According to r²SCAN, the nickel niobium sulfide NiNb₃S₆ (space group P6₃22) (remark: metallic, and in good metals electrons carry most of the heat) has a B/G of 1.40, a P-wave velocity VP of 5.85 km/s, a transverse speed of sound of 3.53 km/s, an average elastic wave velocity vm of 3.91 km/s, a θ_Debye of 449 K and a κ_min of 1.1 W m-1 K-1. According to HSE06, the rubidium potassium fluoride Rb₄KF₆ (space group R3̄c) has a calculated single-spin-channel band gap of 8.53 eV. According to r²SCAN, the Mg-Ni-In compound MgNiIn₄ (space group Cmcm) has an average volume per atom of 21.5 Å³/atom. According to r²SCAN, the manganese scandium selenide Mn₂ScSe₃ (space group C2/m) has an E_form of -1.22 eV atom⁻¹.